crystal  space group  case  method  result
Ca3Cu2Zn2P4  P-3m1  neutral Zn-on-Ca antisite (next to 6 Cu and 6 P), 33-atom cell  r²SCAN  mean radial shift ⟨Δr⟩ of the defect's first neighbours (negative if inward) -0.046 Å; maximum host-atom displacement 0.142 Å
VTa4NbC6  P-3m1, trigonal  neutral vanadium antisite on the Ta site (site 1 of 2), simulation box of 48 atoms  r2SCAN+SOC  density of electronic states g(E) within roughly 0.4 eV on either side of the Fermi level 0.346 states/eV per atom